DFT results

1. P_Hf substitutional defect in amorphous Hf41Si11N48, site average: RPBE on r²SCAN geometries (remark: not checked against measurements; a learned potential made the glass; some hops differ from the host atom's; only 1 site gave a value; sites were chosen for an easy hop of the host's atom) vacancy binding energy, E_b, with a neighbouring Hf vacancy (positive if attractive) 0.14 eV, vacancy-hop activation energy relative to Hf self-diffusion (migration barrier difference minus binding energy) 0.27 eV